Simulation summary

rocksaline MoMgN2 was studied in hybrid DFT (HSE06), where its theoretical smallest direct gap equals 2.734 eV. Within SevenNet-l3i5 (machine-learned potential), Ti3ZrSi8 (Amm2, orthorhombic) is found to have a volume of 15 Å³ per atom. GaAl2N3 (C222) (at 2.5 GPa) was studied in DFT (r2SCAN), where its volume equals 11 Å³ per atom. Within DFT (PBEsol), Sn2Cu3Co3 (Amm2, orthorhombic) is found to have a net moment of 0.2 μB per atom. Within DFT (PBE), Ni2CuSn (Amm2) (at 4.5 GPa) is found to have a density of states within about 0.2 eV of the Fermi level of 0.609 states/eV per atom. Within PBE0@PBE, InGaAlN3 (Cm) (-0.5% biaxial strain in the (001) plane) is found to have a theoretical band gap of 3.1 eV. Within DFT (PBEsol), WMoN (R3m) (at 6 GPa) is found to have a change in volume of -1.630 %. Within PET-OMat-S (machine-learned potential), Zn2STe (P3m1, trigonal) is found to have a lowest optical phonon at the zone centre (negative if imaginary) of 41.95 cm⁻¹.